DFT results

At the PBEsol level, monoclinic ZrTi2V6 (space group C2/m) (pressurized to 10 GPa) shows a maximum distance from Ti to its first-shell neighbors of 2.999 Å and a volume change of -5.894 %.
At the HSE06 level, monoclinic In2Ti2O7 (space group C2/m) (+1% equibiaxial strain in (001)) shows a maximum distance from Ti to its first-shell neighbors of 1.873 Å and an out-of-plane strain normal to (001) of -1.066 %.
According to r2SCAN, orthorhombic Zr4TiTaN6 (space group Amm2) (+2% equibiaxial strain in (100)) has a maximum distance from Ti to its first-shell neighbors of 2.255 Å and an out-of-plane strain normal to (100) of -0.968 %.
According to HSE06+D3, Hf2TiS4Se2 (space group Cm) (+0.5% biaxial strain in the (001) plane) has a maximum distance from Ti to its first-shell neighbors of 2.535 Å and an out-of-plane strain normal to (001) of -0.204 %.
At the r2SCAN level, Zr2TiRh3 (space group Immm) (+4.5% uniaxial strain along [001]) shows a maximum distance from Ti to its first-shell neighbors of 2.652 Å and an average transverse strain of -1.286 %.
According to HSE06, Zr3TiSe8 (space group Cmmm) (+1.5% uniaxial strain along [010]) has a maximum distance from Ti to its first-shell neighbors of 2.722 Å and an average transverse strain of -0.243 %.
At the r2SCAN level, monoclinic Ti2WAl2 (space group C2/m) (+2.4% equibiaxial strain in (001)) shows a maximum distance from Ti to its first-shell neighbors of 3.341 Å and an out-of-plane strain normal to (001) of -1.430 %.
At the r2SCAN level, orthorhombic Hf3TiO8 (space group Pmmm) shows a maximum distance from Ti to its first-shell neighbors of 2.136 Å.
At the r2SCAN level, Ti4CN3 (space group Cmmm) (-0.8% uniaxial strain along [010]) shows a maximum distance from Ti to its first-shell neighbors of 2.146 Å and an average transverse strain of 0.160 %.
According to r2SCAN, Ti2N2S (space group Cmc21) has a maximum distance from Ti to its first-shell neighbors of 1.909 Å.
According to r2SCAN, orthorhombic Zr2Ti4GeAs2 (space group Amm2) (pressurized to 1.5 GPa) has a maximum distance from Ti to its first-shell neighbors of 3.164 Å and a volume change of -1.097 %.
At the r2SCAN level, monoclinic CoTi2S4 (space group C2/m) (pressurized to 4 GPa) shows a maximum distance from Ti to its first-shell neighbors of 2.462 Å and a volume change of -3.419 %.